[r²SCAN] YNbRh2Bi2 in Pmn21 (remark: signs depend on the cell's orientation): bare electronic contribution to r51 = -2.34 pm/V, bare electronic contribution to r13 = -2.37 pm/V, bare electronic contribution to r42 = 1.89 pm/V, bare electronic contribution to r23 = 1.94 pm/V, bare electronic contribution to r33 = 0.30 pm/V
[r2SCAN and r2SCAN+rVV10] Cd3BeSe4 in P-43m (remark: signs depend on the cell's orientation): bare electronic contribution to r41 = -1.90 pm/V
[r²SCAN] AgAlO2 in Pna21 (remark: signs depend on the cell's orientation): bare electronic contribution to r33 = 3.44 pm/V, bare electronic contribution to r23 = -0.91 pm/V, bare electronic contribution to r42 = -0.90 pm/V, bare electronic contribution to r51 = -0.68 pm/V, bare electronic contribution to r13 = -0.69 pm/V
[r²SCAN] ZnAl2SeS3 in P1 (remark: signs depend on the cell's orientation): bare electronic contribution to r41 = 1.35 pm/V, bare electronic contribution to r52 = 1.36 pm/V, bare electronic contribution to r63 = 1.35 pm/V, bare electronic contribution to r51 = -0.19 pm/V, bare electronic contribution to r53 = 0.20 pm/V, bare electronic contribution to r11 = 0.15 pm/V
[r2SCAN and r2SCAN+rVV10] Zr(H2PO4)(PO4)·2H2O in P21 (remark: signs depend on the cell's orientation): bare electronic contribution to r43 = 0.01 pm/V, bare electronic contribution to r22 = -0.28 pm/V, bare electronic contribution to r52 = -0.03 pm/V, bare electronic contribution to r32 = 0.01 pm/V, bare electronic contribution to r12 = 0.10 pm/V, bare electronic contribution to r61 = 0.11 pm/V
[r²SCAN] Hf3O3N2 in Cm (remark: signs depend on the cell's orientation): bare electronic contribution to r62 = -0.81 pm/V, bare electronic contribution to r53 = 0.71 pm/V, bare electronic contribution to r21 = -0.67 pm/V, bare electronic contribution to r11 = -0.17 pm/V, bare electronic contribution to r31 = 0.64 pm/V, bare electronic contribution to r23 = -0.05 pm/V
[r²SCAN] ZnO in R3m (remark: signs depend on the cell's orientation): bare electronic contribution to r33 = 4.81 pm/V, bare electronic contribution to r13 = -2.09 pm/V, bare electronic contribution to r51 = -2.07 pm/V, bare electronic contribution to r22 = 1.06 pm/V
[r²SCAN] BaYMgNbO6 in P1 (remark: signs depend on the cell's orientation): bare electronic contribution to r33 = -0.18 pm/V, bare electronic contribution to r21 = 0.76 pm/V, bare electronic contribution to r62 = 0.74 pm/V, bare electronic contribution to r22 = 0.44 pm/V, bare electronic contribution to r43 = -0.41 pm/V, bare electronic contribution to r51 = 0.29 pm/V
[r²SCAN] Zr2NiRuBi2 in I-42d (remark: signs depend on the cell's orientation): bare electronic contribution to r41 = -1.71 pm/V, bare electronic contribution to r63 = -1.73 pm/V
[r²SCAN] ordered Ga0.75Al0.25P in P-43m (remark: signs depend on the cell's orientation): bare electronic contribution to r41 = -1.78 pm/V
[r2SCAN and r2SCAN+rVV10] Ga2S3 in I41md (remark: signs depend on the cell's orientation): bare electronic contribution to r33 = -1.26 pm/V, bare electronic contribution to r51 = 0.37 pm/V, bare electronic contribution to r13 = 0.36 pm/V
[r²SCAN] ordered Hf0.5Ti0.5O2 in P1 (remark: signs depend on the cell's orientation): bare electronic contribution to r22 = 0.63 pm/V, bare electronic contribution to r43 = 0.20 pm/V, bare electronic contribution to r32 = 0.18 pm/V, bare electronic contribution to r61 = 0.05 pm/V, bare electronic contribution to r12 = 0.05 pm/V, bare electronic contribution to r11 = 0.14 pm/V